1. CrIr (110) (space group P4/mmm), 13.1 Å slab: DFT (r2SCAN) (remark: doubtful: the run may have ended in a false, metastable or unconverged electronic or spin state) spin polarization near the Fermi level 27.39 %, largest atomic spin magnetic moment 3.179 μ_B
2. Nb8AsP7 (space group P1): hybrid DFT (HSE06) calculated maximum bandgap in the neighbourhood of the Fermi energy 0.221 eV, calculated gap between the highest occupied and lowest unoccupied levels 0.221 eV
3. FeCoSi (space group P-62m), Ni-for-Co substitution (Ni$_\text{Co}$), 1 out of 9: DFT (r2SCAN) density of electronic states g(E) within roughly 0.4 eV on either side of the Fermi level 0.508 states/eV per atom, spin polarization near the Fermi level -59.88 %, total spin moment per cell 27.11 μ_B, largest atomic spin magnetic moment 2.614 μ_B
4. Cu3Au-type PtNi$_{3}$, Ga-for-Pt substitution (Ga$_\text{Pt}$), 1 out of 8: AM05 density of electronic states g(E) within roughly 0.4 eV on either side of the Fermi level 1.512 states/eV per atom, spin polarization near the Fermi level -50.81 %, total spin moment per cell 17.13 μ_B, largest atomic spin magnetic moment 0.655 μ_B
5. WIr$_{3}$Co$_{2}$, thin film exposing the (110) face, slab thickness of about 8 Å, indexed in the ordered cell, Co atoms nearest the surface replaced with Cu: DFT (PBEsol) calculated band gap 0.0 eV
6. WMo$_{2}$S$_{4}$Te$_{2}$ (space group Cm), isolated sheet, 2-layer-thick film: HISS+SOC E$_{vac}$ − E$_{VBM}$ 5.5 eV
7. RhPdNiAl (space group F-43m): HSE12s (remark: doubtful: the run may have ended in a false, metastable or unconverged electronic or spin state) density of electronic states g(E) within roughly 0.2 eV on either side of the Fermi level 0.622 states/eV per atom, spin polarization near the Fermi level -80.32 %, largest atomic spin magnetic moment 1.330 μ_B
8. NiBiO$_{4}$ (space group I4$_{1}$md): DFT (r2SCAN) heat of formation -0.9 eV/atom